Computed values

| Formula | Symmetry | Theory | Result |
|---|---|---|---|
| Cs4SnGeI7Cl5 | P1 | r²SCAN+D3(BJ)-ATM | energy of mixing from Cs4SnGeCl12 and Cs4SnGeI12 in the R-3m structure 26.00 meV/atom |
| Ni1 Pd1 Si2 | Pmmn, #59 | DFT (PBEsol) | lowest optical phonon at the zone centre (negative if imaginary) 96.58 cm⁻¹ |
| In2AlGa5N2As6 | Cm | DFT (PBE) | mean distance from Ga to its nearest neighbour 2.175 Å; mean distance from Al to its nearest neighbour 1.904 Å |
| In1 N4 Sc1 Y2 | Pmmm, #47 | SevenNet-0 (machine-learned potential) | formation energy -1.3 eV/atom |